Computed values

HSE predicts that ZrSiO4 [I41/amd] has a calculated largest energy gap near the Fermi level of 6.494 eV and a calculated energy gap between occupied and unoccupied states of 6.494 eV. Measurements on it find a band gap of 6.5 eV (body-centred tetragonal, approximate experimental value).
MGGAC gives the (110) surface of HgSnBi2 [Fm-3m] (13.5 Å film) a work function of 4.17 eV.
PET-OMat-S (machine-learned potential) gives ScAu4 [I4/m] a mean atomic volume of 18.1 Å³ per atom.
GGA-PBEsol predicts that MoCo2Ni [I-4m2] has a mean atomic volume of 11.3 Å³ per atom.
PET-OMAD-S (machine-learned potential) gives InAlBSb3 [Imm2] a Voigt–Reuss–Hill shear modulus of 24.27 GPa, an E_VRH of 63.93 GPa, a Poisson's ratio from the Hill-averaged bulk and shear moduli of 0.317, a polycrystalline P-wave velocity of 4.099 km s⁻¹, a S-wave velocity of the polycrystalline material of 2.121 km s⁻¹ and an elastic-constant Debye temperature TD of 236.9 K.
LDA gives a neutral native indium interstitial (In_i) in In2Sb2SeTe5 [Cm] (30-site supercell, all Δμ = 0 relative to the elemental phases) (remark: doubtful: it includes the strain energy of another functional's geometry) a ΔEf of 0.13 eV.
MACE-MPA-0 (machine-learned potential) gives Al6N5As [P31m] a C44 of 75.96 GPa, a maximum phonon frequency at Γ (simulation cell) of 682.0 cm^-1, a Poisson's ratio from the Hill-averaged bulk and shear moduli of 0.290, a polycrystalline P-wave velocity of 8.964 km s⁻¹, a S-wave velocity of the polycrystalline material of 4.875 km s⁻¹ and an elastic-constant Debye temperature TD of 702.8 K.
HSE gives a (001)-oriented Ca2FeN2 surface [C2/m] (22.5 Å thick film) (remark: not the ground state; doubtful) an IP of 2.10 eV.
HSEsol gives a mercury-for-zinc substitution (HgZn) (site 3 of 4) in ordered ZnS0.75Se0.25 [R3m] (1/16 substitution) a calculated largest energy gap near the Fermi level of 2.412 eV and a calculated energy gap between occupied and unoccupied states of 2.412 eV.
r²SCAN predicts that a cadmium-for-silver substitution (CdAg) in AgAuGa2Se4 [I-4] (1/5 substitution) has a calculated energy gap between occupied and unoccupied states of 0.000 eV.
r²SCAN predicts that a (10-10)-oriented YZn2Ga surface [P6_3/mmc] (11.1 Å thick film) has a surface energy γ of 1.39 J/m².
HSE gives the neutral hydrogen interstitial (H_i) in Ta4FeCo [I422] (calculated in a cell of 24 atoms) a DOS near EF (about ±0.4 eV) of 0.645 states/eV per atom.
PET-OMat-S+D3(BJ) (machine-learned potential) gives a 2D sheet of HfTiSnS6 [R3] (1-layer slab) a cleavage energy Ecl of 0.39 J/m².
HSE predicts that a nickel-for-silver substitution (NiAg) in AgInPtO4 [Imma] (1/4 substitution) (remark: doubtful: the moment doesn't fit the electron count, so bands are partly filled on this k-mesh) has a calculated largest energy gap near the Fermi level of 1.416 eV, a calculated energy gap between occupied and unoccupied states of 0.000 eV, a net spin magnetization integrated over the cell of 1.667 Bohr magnetons and a maximum site-projected spin moment of 1.708 Bohr magnetons.
r²SCAN gives a (11-20)-oriented Ba2AuCu surface [R3m] (11.4 Å thick film) a work function of 2.51 eV.
HISS predicts that a (100)-oriented KAg2VO4 surface [I-42m] (14.5 Å thick film) has an IP of 6.67 eV.